{"compound": "vacuum-separated ZrO₂ (010) slab containing 6 cation layers and constructed from the monoclinic structure (space group P21/c)", "system": "2×1 cell, bare", "method": "LDA on r2SCAN+rVV10 geometries", "remark": "not checked against measurements", "γ_surf (mean of both faces) [J m-2]": 1.58, "energy difference E − Em (m: bulk monoclinic P21/c phase) [meV per cation]": 440.7, "absolute value of the vacuum-level discontinuity across the film [eV]": 0.00}
{"compound": "a free-standing (100) film of 5 cation layers cut from non-polar orthorhombic (Pbcn) Hf0.5Zr0.5O2", "system": "indexed on a 4.9 × 5.7 × 5.2 Å cell, Hf and Zr in alternate planes, bare", "method": "one-shot HSE06 on r2SCAN+rVV10 orbitals and geometries", "remark": "not checked against measurements", "γ_surf (mean of both faces) [J m-2]": 1.89, "energy difference E − Em (m: bulk monoclinic P21/c phase) [meV per cation]": 780.7, "parent bulk phase energy with the monoclinic (P21/c) bulk set to zero [meV per cation]": 82.2}
{"compound": "a free-standing (100) film of 6 cation layers cut from polar orthorhombic (Pca21) HfO2", "system": "polar axis c, with 1 × (3 O replaced by 2 N) on each face per 25 Å² cell", "method": "PBEsol on r2SCAN+rVV10 geometries", "remark": "not checked against measurements", "γ_surf (mean of both faces, relative to the crystal and free NH3 and H2O at 0 K) [J m-2]": 5.13, "energy with respect to the bulk monoclinic (P21/c) phase and isolated NH₃ and H₂O molecules at 0 K [meV per cation]": 1407.2, "parent bulk phase energy with the monoclinic (P21/c) bulk set to zero [meV per cation]": 60.0, "substitution energy relative to the bare film per 3 O replaced with 2 N, with NH₃ as reactant and H₂O as product (negative if favourable) [eV]": 5.508, "absolute value of the vacuum-level discontinuity across the film [eV]": 0.01}